DFT results

With r2SCAN+rVV10, we obtain for KNbTe₂ (P31m, trigonal) a net magnetization of 0.00 Bohr magnetons per atom.
Calculations on ordered In₀.₀₆₂₅Ga₀.₉₃₇₅N (I4̄3m, cubic) with DFT-HSE06 yield a net magnetization of 0.00 Bohr magnetons per atom.
Calculations on Mn₁₃Ge₂I₂₄ (P1, triclinic) with r2SCAN+U+rVV10 (remark: the magnetic order is undecided) yield a net magnetization of 0.13 Bohr magnetons per atom.
Calculations on Na₂Ge(OH)₆ (R3̄, rhombohedral) with r2SCAN+rVV10 yield a net magnetization of 0.00 Bohr magnetons per atom.
Calculations on ScZr₃N₅ (Cm, monoclinic) with DFT-r2SCAN yield a net magnetization of 0.00 Bohr magnetons per atom.
Calculations on Y₇TiIr₁₆O₄₈ (P31m, trigonal) with DFT-r2SCAN (remark: the magnetic order is undecided) yield a net magnetization of 0.00 Bohr magnetons per atom.
With r2SCAN+U, we obtain for Bi3Fe5O12 (Ia-3d) a net magnetization of 0.25 Bohr magnetons per atom.
With PBE0, we obtain for Tl11CuPa4F32 (Pm) a net magnetization of 0.00 Bohr magnetons per atom.
Calculations on Ni₈CrGe₈Te₇O₄₈ (P312, trigonal) with r2SCAN+U yield a net magnetization of 0.00 Bohr magnetons per atom.
With r2SCAN+rVV10, we obtain for Ta₂HS (P4/nmm, tetragonal) a net magnetization of 0.00 Bohr magnetons per atom.
Calculations on ordered Hg₀.₅Cd₀.₅P₄ (P1̄, triclinic) with r2SCANh yield a net magnetization of 0.00 Bohr magnetons per atom.
With r2SCAN+rVV10, we obtain for Rb2Na (P63/mmc) a net magnetization of 0.00 Bohr magnetons per atom.